{"compound": "PbCaSr", "space_group": "Pnma", "method": "r2SCAN+rVV10", "shear modulus G [GPa]": 21, "modulus of elasticity [GPa]": 52}
{"compound": "Ir3As2P4", "space_group": "P21/c", "method": "r²SCAN", "shear modulus G [GPa]": 132, "modulus of elasticity [GPa]": 323}
{"compound": "AuTlS2", "space_group": "P21/c", "method": "r2SCAN+rVV10", "shear modulus G [GPa]": 11.9, "modulus of elasticity [GPa]": 31.5}
{"compound": "IrInF6", "space_group": "Fm-3m", "method": "r²SCAN", "shear modulus G [GPa]": 38, "modulus of elasticity [GPa]": 102}